Simulation summary

Task: estimate the r²SCAN result for CeHf6O9N3 (space group P1).
Answer: bulk modulus 191 GPa

Task: estimate the PBEsol result for V4W5S (space group Cmcm).
Answer: volume 14.2 Å³ per atom

Task: estimate the r²SCAN result for Li2AcInSe4 (space group P3121).
Answer: electronic permittivity by r2SCAN 5.59

Q: What does r²SCAN give for W3TeO12 (space group P1)?
A: The magnetic moment is 0.00 μB per atom.